At the DFT (r2SCAN) level, a neutral N_i center in hexagonal La5Pb3S (space group P6_3/mcm) (36-atom cell, from the pure elements) shows a ΔE_f of -1.24 eV. At the r2SCAN+rVV10 level, a neutral V_F center (1-fold site) in monoclinic BaAg2TiF8 (space group P2/m) (36-atom cell, from the pure elements) shows a ΔE_f of 4.63 eV. At the vdW-DF-cx level, a neutral Au_La center (14-fold site) in tetragonal La5Pd2Au (space group I4/mcm) (32-atom cell, from the pure elements) (remark: doubtful: it includes the strain energy of another functional's geometry) shows a ΔE_f of -0.64 eV. At the DFT-PBEsol level, a neutral Nb-on-Zr antisite in ZrNbGe2Sb2 (space group P4mm) (24-atom cell, from the pure elements) shows a ΔE_f of 0.88 eV. According to DFT (r2SCAN), a neutral V_Zn center in tetragonal La5Zn2Te (space group I4/mcm) (32-atom cell, from the pure elements) has a ΔE_f of 1.30 eV. According to DFT (r2SCAN), a neutral Pd vacancy (8-fold site) in Pd5Al3 (space group P63/mcm) (32-atom cell, Al-rich) has a ΔE_f of 0.25 eV. According to r2SCAN+rVV10, a neutral V_Zn center in tetragonal Sc4Ni5Zn (space group P4/mmm) (40-atom cell, from the pure elements) has a ΔE_f of 1.92 eV. According to MACE-MPA-0 (machine-learned potential), a neutral Si vacancy in ThCr2Si2-type LaCo2Si2 (space group I4/mmm) (25-atom cell, from the pure elements) has a ΔE_f of 3.21 eV. At the DFT (r2SCAN) level, a neutral V_Te center (site 5 of 8) in monoclinic MgCd5Hg2Te8 (space group Pm) (32-atom cell, from the pure elements) shows a ΔE_f of 0.27 eV. At the DFT-PBEsol level, a neutral C interstitial in Mg2YAg (space group F-43m) (32-atom cell, from the pure elements) shows a ΔE_f of 1.22 eV. According to MACE-MPA-0 (machine-learned potential), a neutral V_Hg center (site 1 of 3) in tetragonal CdHg6ZnS8 (space group P-42m) (32-atom cell, from the pure elements) has a ΔE_f of 1.79 eV. At the r2SCAN+SOC level, a neutral V_Al center (site 6 of 8) in triclinic IrRh2Al8 (space group P1) (33-atom cell, from the pure elements) (remark: doubtful: it includes the strain energy of another functional's geometry) shows a ΔE_f of 1.34 eV. At the DFT (r2SCAN) level, a neutral Pt vacancy in Mo2CrPtN (space group P4/mmm) (30-atom cell, from the pure elements) (remark: doubtful) shows a ΔE_f of 2.57 eV. According to PET-OMAD-S (machine-learned potential), a neutral V_Au center (6-fold site) in tetragonal Au7AgGa2Sb2 (space group I4/mmm) (24-atom cell, from the pure elements) has a ΔE_f of 1.17 eV. At the DFT (r2SCAN) level, a neutral V_Cu center (4-fold site) in tetragonal La2PdCu3Al4 (space group P-4m2) (40-atom cell, from the pure elements) shows a ΔE_f of 0.85 eV. At the PET-OMat-S (machine-learned potential) level, a neutral B_i center in tetragonal ZrCoCu2 (space group I4/mmm) (36-atom cell, from the pure elements) shows a ΔE_f of 0.63 eV. At the DFT (r2SCAN) level, a neutral C_i center in rhombohedral Ge7Si5C2 (space group R3m) (42-atom cell, from the pure elements) shows a ΔE_f of 1.98 eV. At the DFT-PBEsol level, a neutral Ar_i center in rhombohedral HgCrF6 (space group R-3) (32-atom cell, from the pure elements) shows a ΔE_f of 1.59 eV. At the hybrid DFT (HSE06) level, a neutral B vacancy (3-fold site) in CaW2B6 (space group Immm) (27-atom cell, from the pure elements) (remark: doubtful: it includes the strain energy of another functional's geometry) shows a ΔE_f of 2.89 eV. At the MACE-MPA-0 (machine-learned potential) level, a neutral La interstitial in La3Pt2Zn4 (space group C2/m) (27-atom cell, from the pure elements) shows a ΔE_f of 1.32 eV. At the DFT-PBEsol level, a neutral Pt-on-Bi antisite in BaPtBi (space group P-6m2) (24-atom cell, from the pure elements) shows a ΔE_f of 1.15 eV. At the DFT (LDA) level, a neutral V_Zn center (site 1 of 2) in orthorhombic Cu2Zn3 (space group Fdd2) (30-atom cell, Zn-rich) (remark: doubtful: it includes the strain energy of another functional's geometry) shows a ΔE_f of 0.89 eV. At the MACE-MPA-0 (machine-learned potential) level, a neutral V_S center (site 3 of 8) in trigonal Sn3Pt2S8Se2 (space group P3m1) (60-atom cell, from the pure elements) (remark: doubtful: it includes the strain energy of another functional's geometry) shows a ΔE_f of 1.54 eV. At the DFT (r2SCAN) level, a neutral V_Ge center (site 3 of 14) in trigonal SnGe14Si (space group P3m1) (64-atom cell, from the pure elements) (remark: doubtful) shows a ΔE_f of 2.29 eV. At the r2SCAN+D3(BJ)-ATM level, a neutral Se vacancy (next to 3 In) in a sheet of InSe2 (24-atom cell, In-rich) shows a ΔE_f of 1.35 eV. According to OFR2, a neutral V_Pt center in orthorhombic LaPt (space group Cmcm) (24-atom cell, La-rich) (remark: doubtful: it includes the strain energy of another functional's geometry) has a ΔE_f of -0.05 eV. At the DFT-PBEsol level, a neutral O interstitial in PtNi2B (space group Cmcm) (24-atom cell, from the pure elements) shows a ΔE_f of 0.70 eV. According to r2SCAN+rVV10, a neutral Ni_Pd center in hexagonal HfPdNiAl (space group P-6m2) (32-atom cell, from the pure elements) has a ΔE_f of 0.38 eV. According to DFT (r2SCAN), a neutral Li_i center in tetragonal Ge2Si3 (space group I4_1) (40-atom cell, Ge-rich) has a ΔE_f of 0.39 eV. At the PET-OMat-S (machine-learned potential) level, a neutral Ti_Sb center (site 2 of 2) in monoclinic Ti11Sb5 (space group C2) (32-atom cell, Sb-rich) shows a ΔE_f of 2.51 eV. At the DFT-PBEsol level, a neutral V_Rh center in face-centered cubic rhodium metal (27-atom cell, from the pure elements) shows a ΔE_f of 2.38 eV. In experiments on Rh (Fm-3m), the vacancy formation energy is 1.71 eV. At the DFT (r2SCAN) level, a neutral V_Ca center in trigonal CaYNi2As2 (space group P-3m1) (24-atom cell, from the pure elements) shows a ΔE_f of 3.81 eV.